Simulation summary

According to PBEsol on HSE06 geometries, a pair made of zinc on the aluminum site and interstitial hydrogen in corundum (aluminium oxide) (charge -1, spin 1/2, about C3 symmetry, nucleus: Al with 6 O at 1.85 to 1.98 Å, 3.68 Å from the atom with the most spin, mean of 3 alike) (remark: this charge is never the stable one; the isotropic part lacks core polarization) has an isotropic ²⁷Al HFCC of 8.34 MHz and a b(²⁷Al) = (A<sub>∥</sub> − A<sub>iso</sub>)/2 of 0.71 MHz.
According to G0W0@r2SCAN + r2SCAN relaxation energies, barium on the tantalum site in ferroelectric lithium metatantalate (remark: the host's gap is unsure; the carriers probably lie mostly on the host's atoms; not converged with the cell's size; not checked against measurements) has a transition level (+3/+1) above E<sub>v</sub> of 1.62 eV.